compound	space group	system	theory	remark	result
one Sb atom filling a single Cu vacancy 3.5 Å beneath the Al-terminated (001) facet of CuAl2 (θ)	-	-	RPBE on rescaled rev-vdW-DF2 geometries	the same calculation in rev-vdW-DF2 missed its lab check on pure metals	E_form(Sb_Cu) with respect to SbH3(g) − 3/2 H2(g) and solid Cu 1.18 eV
polar orthorhombic (Pca21) ZrO2 with Ge on 6.25% of the cation sites, with the dopants filling adjacent cation planes in turn, normal to the polar phase's b axis	-	stress-free, Zr30Ge2O64 cell, uniform polarization reversal with oxygen crossing the cation planes, through Pbcm	LDA	the same calculation in r2SCAN+rVV10 missed its lab check; real films switch at far lower fields	forward-switching intrinsic E_c, from the steepest gradient of the energy–polarization path 16.9 MV/cm; intrinsic coercive field from the maximum slope of the switching path, backward 16.7 MV/cm
Ge-H bond cleavage in GeH2(SiH3)-H (SiGe cluster model) by aqueous OH⁻	-	3 extra explicit H2O, [etchant] = 1 M, direct route, no adduct	r²SCAN-D4/SMD//B3LYP-D4	this method missed its lab check; no saddle was found, so a constrained structure stands in for it	free energy of TS1 (forming Ge-O, breaking Ge-H) relative to isolated reactants at 25 °C 119.2 kJ mol⁻¹
Ta monovacancy in a-Ta50N32O18	-	sample mean, one value per site	PBEsol on r²SCAN geometries	not checked against measurements; a learned potential made the glass; sites were chosen for an easy hop of the host's atom	vacancy migration barrier via a neighboring Ta atom 1.48 eV
isolated Ru adatom at a close-packed step edge of W(110)	-	-	transition-state theory on PBEsol with r²SCAN+rVV10's prefactor	the same calculation in r2SCAN+rVV10 missed its lab check on barriers	terrace diffusion hop rate per path at 25 °C 0.00014 s⁻¹; terrace diffusion hop rate per path at 100 °C 0.24 s⁻¹; terrace diffusion hop rate per path at 250 °C 1200 s⁻¹; terrace diffusion hop rate per path at 400 °C 130000 s⁻¹
perovskite compound KTaO3	-	(001)-oriented film under -3% biaxial strain, space group I4cm, pseudocubic setting with a ≤ b	LDA	not checked against measurements; functionals give different space groups; the cell is polar, so this may be a frozen ferroelectric's response; the soft mode is very sensitive to the pseudopotentials	ionic polarisation using formal charges 24.2 μC cm⁻²
R3m InGaZnO4 with 25% of the Zn atoms replaced by Ti (3.1×10²¹ cm⁻³)	-	Ga/Zn layer-ordered crystal, periodic neutral dopants, pristine r2SCAN cell, no SOC	LAK on r²SCAN geometries	not checked against measurements; dopant states pin the Fermi level, so the carrier count is an estimate	mag. moment/dopant 1.11 Bohr magnetons; spin magnetic moment at the Ti site 0.95 Bohr magnetons; magnetic moment on the atoms neighboring Ti -0.03 Bohr magnetons
reaction SiFCl2I(g) → SiCl2I(g) + F(g)	-	-	r²SCAN-D4//ωB97X-D3(BJ)	not checked against measurements	BDE(0 K) 6.27 eV
gas-phase dissociation As(tBu)Cl2⁺ → AsCl2⁺ + tBu	-	-	ωB97M-V//ωB97X-D3(BJ)	not checked against measurements	ΔE of dissociation at 0 K 2.28 eV
orthorhombic iridium monosilicide (IrSi)	No. 62	random substitution of silicon by iridium, Si-site fraction 12%, overall site fraction 6.0/100, no phonons, direction-averaged	r²SCAN + Kubo-Greenwood on PBEsol geometries	not checked against measurements; part may come from the host's own distortion; a cell changed shape, which a film might not allow	electrical resistivity in the T → 0 limit 227 μΩ-cm; ρ_res/c (c = defect concentration) 38 μΩ cm per % of sites
polar orthorhombic (Pca21) ZrO2 with Sr on 3.12% of the cation sites and compensating vacancies on 1.56% of the O sites	-	(111) film, biaxial strain ε = +1%, one quasi-random cation arrangement in a Zr31SrO63 cell	LDA	not checked against measurements	direction-averaged clamped-strain static permittivity 25.7; out-of-plane static dielectric constant at fixed strain 25.6; one third of the trace of the optical dielectric tensor 5.42; static dielectric tensor component ε_11 at fixed strain, with 1 along the long axis a 22.0; ε_22(0), electronic plus ionic, at fixed strain 27.3; κ along the polar axis c (static, fixed strain) 27.9
As DB with three Ga back bonds near the HfO2/(110) GaAs interface	-	1.2 Å into the GaAs from interface 2, the lower (110) face of GaAs against HfO2, total charge +1, reaction: As-H + H in a bond of the channel → bare As + H2	HISS	one path at one site in one model; the bonds that change differ from those named; the H2 is bound to the site; a doubtful saddle; no saddle lies above both ends; a lower spin state wasn't relaxed; not checked against measurements	transition-state energy relative to an isolated neutral dangling bond, gas-phase H2 and a hole at the valence-band maximum of GaAs 0.70 eV
melt-quenched amorphous InGaZnO4 (quench rate 3 K/ps)	-	O atom (bonded to 1 In and 2 Ga at 1.81 to 2.15 Å), no defects, quench #5	LAK on r²SCAN geometries	such values missed their lab check; a learned potential made the glass	¹⁷O quadrupole coupling C_Q (eQV_zz/h) 4.82 MHz
gas-phase dissociative electron attachment e⁻ + TiCl(OEt) → Ti(OEt)⁻ + Cl	-	-	r²SCAN-D4//ωB97X-D3(BJ)	not checked against measurements	thermodynamic threshold (T = 0 K) 4.74 eV
the gas-phase ligand exchange GeCl4 + AlH3 → GeHCl3 + AlH2Cl	-	-	transition-state theory with Eckart tunneling on CCSD(T)//ωB97X-D3(BJ)	not checked against measurements; part of the path wasn't followed, so the barrier may be higher; overstated, as the saddle lies below the reactants; its basis overbinds saddles with such heavy atoms, so the barrier is probably too low	log₁₀ of the second-order rate constant (cm³ molecule⁻¹ s⁻¹) in the infinite-pressure limit at 100 °C -12.9; log₁₀ of the second-order rate constant (cm³ molecule⁻¹ s⁻¹) in the infinite-pressure limit at 200 °C -13.0; log₁₀ of the second-order rate constant (cm³ molecule⁻¹ s⁻¹) in the infinite-pressure limit at 300 °C -12.9; log₁₀ of the second-order rate constant (cm³ molecule⁻¹ s⁻¹) in the infinite-pressure limit at 400 °C -12.9
[MoO2(OH)2(H2O)](aq)	-	distorted trigonal bipyramidal, singlet	B3LYP-D4/C-PCM with no outer waters	-	Mo–O bond length for the oxo ligand 1.703 Å; Mo–OH distance 1.897 Å; Mo–OH₂ distance 2.483 Å